Computed values

Crystal & Space group & System & Method & Remark & Result \\
\hline
bare tungsten(110) & - & Mo(CO)6 adsorbed on a full inhibitor layer of ethanethiol (bound by EtSH → C2H5S* + ½ H2; 6.1 per nm²), less one molecule per cell,, 1.48 nm² cell, gas at 10 Pa & transition-state theory on optB88-vdW//r²SCAN+rVV10 & not checked against measurements; with estimated vibrations & log10 of the equilibrium fractional coverage by the intact molecule at 250 °C, ignoring reactions -9.4 \\
8-formula-unit anatase TiO$_{2}$ cell containing 1 Mg_Ti and 2 F_O & - & lowest arrangement found, stress-free, space group Cm, the ideal anatase cell's axes a ≤ b & LDA & the same calculation in r2SCAN+rVV10 missed its lab check & polar soft-mode frequency ω$_{SM}$ along a 152 1/cm; polar soft-mode frequency ω$_{SM}$ along b 257 1/cm; soft-mode wavenumber along c 302 1/cm; fractional soft-mode contribution to ε$_{ion}$ along a 0.19; soft-mode dielectric strength normalised to the sum over all polar phonons (E ∥ b) 0.45; soft-mode fraction of the ionic dielectric constant along c 0.12 \\
alpha-alumina & R$\bar{3}$c, No. 167 & oxygen–carbon complex (O$_{i}$–C$_{Al}$), charge -1, C1 symmetry, local vibrational mode: the highest of 3, shared by the defect's O and C & r2SCAN & - & proportion of the vibrational mode's kinetic energy localised on the carbon of the defect 0.61; proportion of the vibrational mode's kinetic energy localised on the oxygen of the defect 0.39; vibration angle of the defect's C atom with respect to the c-axis 63 degrees \\
TS3 for Si–O cleavage by H$_{3}$PO$_{4}$ in the SiO$_{2}$ cluster model Si(OH)$_{2}$F-OSi(OH)$_{3}$ in aqueous solution & - & 3 further explicit waters, etchant at 1 mol/L, associative path; at this point: Si-O breaks & ωB97M-V/SMD//B3LYP-D4 & - & Wiberg bond index of the Si–O bond to the leaving group 0.19; q$_{IAO}$(central Si) 1.97 e; leaving O atom charge (IAO) -0.88 e \\
clean CoSi$_{2}$(111) with the surface stacking sequence Si/Co/Si & - & surface Co atom (bonded to 7 Si, and to Cl of the adsorbate; 0.5 Å below the adsorbate-free surface's top heavy atom) beside reacted Si2Cl6 (split into Cl5Si2 (on Co) and Cl (on Co and Si)), coverage 0.91 per nm² & RPBE ΔSCF on r²SCAN+rVV10 geometries & its lab check passed, but had no case like this; other products may be lower & cobalt 2p3/2 core-electron binding energy shift (ΔCEBE) from the same level in the substrate -0.30 eV \\
polar orthorhombic ZrO$_{2}$ (space group 29) with cation-site Ca at 3.12% and compensating O vacancies on 1.56% of the O sublattice & - & (111) film at 0% biaxial strain, one quasi-random Zr31CaO63 cell, uniform polarization reversal with the polar and spacer layers swapping roles & LDA & the same calculation in r2SCAN+rVV10 missed its lab check; real films switch at far lower fields & intrinsic coercive field from the maximum slope of the switching path, forward 9.4 MV/cm; backward-switching intrinsic E$_{c}$, from the steepest gradient of the energy–polarization path 6.8 MV/cm \\
diffusion of interstitial Al along the Σ3(112)[1$\bar{1}$0] symmetric tilt grain boundary of NiAl with the CsCl structure & - & - & r2SCAN & not checked against measurements; a path might leave an antisite behind & energy barrier to migration along [11$\bar{1}$] 1.01 eV \\
single gas-phase pair of neutral Cd and Au atoms & - & lowest electronic state found, spin-unrestricted & scalar-relativistic r²SCAN & - & total spin squared ⟨S²⟩ at an interatomic distance of 0.9 Å 0.75; total spin squared ⟨S²⟩ at an interatomic distance of 1 Å 3.76; total spin squared ⟨S²⟩ at an interatomic distance of 1.1 Å 3.76; total spin squared ⟨S²⟩ at an interatomic distance of 1.2 Å 0.76; total spin squared ⟨S²⟩ at an interatomic distance of 1.3 Å 0.76; total spin squared ⟨S²⟩ at an interatomic distance of 1.4 Å 0.76 \\
clean (110) surface of tantalum & - & C atom (in C8H10O2Ru; bonded to 2 H, C and Ru; one of 2 alike) of the adsorbed product of the step Ru(dmbd)(CO)3 → Ru(dmbd)(CO)2* + CO* (dmbd = 2,3-dimethylbutadiene), coverage 0.81 per nm² & PBEsol ΔSCF on r²SCAN+rVV10 geometries & not checked against measurements; the product may have lower forms & core-level C 1s binding-energy shift (relative to C bonded to 2 H, C and Ru in gaseous Ru(dmbd)(CO)3, after adding the adsorbate-free surface's work function) -1.33 eV \\
O vacancy near the interface between amorphous Al$_{2}$O$_{3}$ and bixbyite In$_{2}$O$_{3}$(001), Al$_{2}$O$_{3}$ on top & - & 4.8 Å into the bixbyite In2O3 from interface 2, total charge 0, reaction: the O vacancy + H2 → 2 H on its cations & r2SCAN & one path at one site in one model; not checked against measurements & forward energy barrier 0.63 eV; energy of the transition state relative to the final state 1.40 eV; reaction energy -0.77 eV \\
α-quartz silica & - & antimony substituting for silicon (SbSi) & DD-RSH-CAM & a charge may not be stable; this method missed its lab check on levels & emission linewidth at 300 K for hole capture by the 0 charge state 1.02 eV \\
a-HfO$_{2}$ slab with 6.7 surface OH per nm² & - & reaction [C5H7O2]* + HfCp2Cl2 → Cl* + [C5H7O2]Hf(C5H5)2Cl* (HfCp2Cl2 = dichlorobis(cyclopentadienyl)hafnium) at a full inhibitor layer of acetylacetone (enol) (bound by Hacac + OH* → C5H7O2* + H2O; 3.3 per nm²), less one molecule per cell,, 1.19 nm² cell, gas at 10 Pa & transition-state theory on rev-vdW-DF2//r²SCAN+rVV10 & not checked against measurements; one patch of a glass that a learned potential made; the product can fall back, so it assumes a further step that takes 1 s; with estimated vibrations & log10 of the net rate per site in s⁻¹ at 150 °C, ignoring competing reactions -15.3; log10 of the net rate per site in s⁻¹ at 250 °C, ignoring competing reactions -15.0; log10 of the net rate per site in s⁻¹ at 350 °C, ignoring competing reactions -14.7 \\
gaseous SiMe3F & - & name: fluorotrimethylsilane & CCSD(T)//ωB97X-D3(BJ) & not checked against measurements & IE_v 11.03 eV; IE_ad 9.92 eV \\
2H-MoSe$_{2}$ (P63/mmc) with a substitutional Cl_Se density of 6.7×10²⁰ cm⁻³ (2.08% of the Se sublattice) & - & bulk layered crystal, periodic array of neutral dopants, at the undoped r2SCAN+rVV10 lattice, site symmetry 3m & r²SCAN+rVV10 & not checked against measurements & mean NN distance d$_{NN}$ of Cl 2.501 Å; displacement of the Cl atom from its ideal lattice site 0.07 Å; average nearest-neighbor distance of the replaced atom in the undoped crystal 2.530 Å \\
non-crystalline Si$_{3}$N$_{4}$ with 4.3 surface NH$_{2}$ and 4.3 surface NH per square nanometer & - & tris(dimethylamino)(methyl)silane adsorbed, 1.16 nm² cell, gas at 10 Pa & transition-state theory on r²SCAN+rVV10 & not checked against measurements; one patch of a glass that a learned potential made; the slab has a lower form & log10 of the equilibrium fractional coverage by the intact molecule at 250 °C, ignoring reactions -7.5 \\
W solute at the (11$\bar{2}$4)[1$\bar{1}$00] STGB in hcp Ru & - & 1.55 solute atoms per nm² & RPBE & the same calculation in r2SCAN missed its lab check & segregation energy at the most favorable segregation site, referenced to the lowest-energy bulk Ru site (negative means segregation is favorable) -0.08 eV \\
one N atom replacing one O atom in a-InGaZnO$_{4}$ at a reduced density of 4.75 g/cm³ & - & at an O site originally bonded to Ga at 1.83 Å, Zn at 2.00 Å, In at 2.06 Å & HSE06 & a learned potential made the glass; not checked against measurements, and a related check on crystals missed; one site in one model & incorporation energy of ½N$_{2}$ into the O vacancy (initial charge 0, final charge -1, Fermi energy at the CBM, negative if exothermic) 0.11 eV; incorporation energy of ½N$_{2}$ into the O vacancy (initial charge +2, final charge -1, Fermi energy at the CBM, negative if exothermic) -0.69 eV \\
dissociative electron capture by gaseous FeI$_{2}$(CO) to give FeI(CO) + I⁻ & - & - & PBE0-D3(BJ)//ωB97X-D3(BJ) & not checked against measurements & thermochemical reaction threshold ΔE(0 K) -0.75 eV \\
F_O defect in amorphous Ga$_{2}$O$_{3}$ & - & charge -1, as a fluoride ion, with two electrons trapped near it, with F bonded to Ga at 1.94 Å, Ga at 2.06 Å & r2SCAN & a learned potential made the glass & highest harmonic wavenumber of the defect with the host atoms frozen 435 1/cm; Bader charge of that F -0.82 e \\
aq. reaction producing SiF$_{4}$ + SiF$_{3}$(OH) from HF + SiF$_{3}$(OSiF$_{3}$) & - & undissociated molecules at 1 mol/L in pure water, no explicit solvent & LC-ωPBE-D3(BJ)/SMD//B3LYP-D4 & checked against only a few measurements; the continuum hydrates HF too weakly & reaction free energy at 25 °C -23.5 kJ/mol \\
a-In–Ga–Zn–O with cation ratio In:Ga:Zn = 2:2:1 & - & In atom (bonded to 6 O; 3.65 Å from the defect) at interstitial H (charge -1; as a hydroxyl; nearest metals In at 2.6 Å, In at 2.6 Å, In at 2.7 Å, Ga at 2.8 Å and In at 2.8 Å) & r2SCAN & not checked against measurements; a learned potential made the glass; it may ionize in a larger cell; metals trap two of the electrons, and in HSE06 such forms are almost never as stable as charge +1; without the cell's charged background, about 0.2 eV higher per unit of positive charge; with the core hole its sign may differ & initial-state indium 1s core-electron binding energy minus its mean value in the film without defects 0.10 eV; initial-state contribution to the In 1s binding energy shift, referenced to the same atom with no defect present -0.04 eV \\
bare Mo(110) & - & surface Mo atom (bonded to H and 10 Mo, and to C and Al of the adsorbate; 0.1 Å above the adsorbate-free surface's top heavy atom) beside reacted AlEt3 (split into C4H10Al (on Mo) and C2H5 (on Mo)), coverage 0.89 per nm² & r²SCAN on r²SCAN+rVV10 geometries & other products may be lower & initial-state Bader charge of Mo (no core hole) 0.12 e; Bader charge of Mo with the core hole (hole charge included) -0.35 e \\
indium arsenide & - & silicon substituting for arsenic (SiAs), charge -1, no free-carrier scattering & r²SCAN + T-matrix and Boltzmann transport & this method missed its lab check on dopants that give free carriers; the defect's scattering is probably a little low; the host's gap nearly or wholly closes in this functional & lattice thermal conductivity κ$_{L}$ (300 K, 1e17 defects/cm³) 24.2 W/m-K; κ$_{lat}$(300 K) at a defect concentration of 1×10¹⁸ cm⁻³ 24.1 W/m-K; lattice thermal conductivity at 300 K for a defect concentration of 1 × 10¹⁹ cm⁻³ 23.7 W/m-K; lattice contribution to the thermal conductivity at 300 K with 1 × 10²⁰ defects per cm³ 20.7 W/m-K; phonon heat conductivity for 1 × 10²¹ defects per cubic centimeter at 300 K 13.0 W/m-K \\
gas-phase reaction BiMe2(NiPr2) → BiMe2 + NiPr2 & - & - & ωB97M(2)//PBE0-D3(BJ) & not checked against measurements & bond dissociation energy at 298 K (as an enthalpy) 181.8 kJ/mol \\